First-principles data

We ran GGA-PBEsol on the band of the O-H stretch of OH bonded to Si (one mode per cell) at the reacting site before the step O-Ru(C5H5)(CO)2* + H2O → O-Ru(OH)(CO)2* + CpH (earlier: RuCpEt(CO)2 binds at O-H and loses Et as C2H6) on hydroxylated (101) face of α-cristobalite SiO2 with 4.9 OH nm⁻² present as single silanols (simulation cell of 1.6 nm²) and found that its avg. bond length (stretching bonds) is 0.977 Å.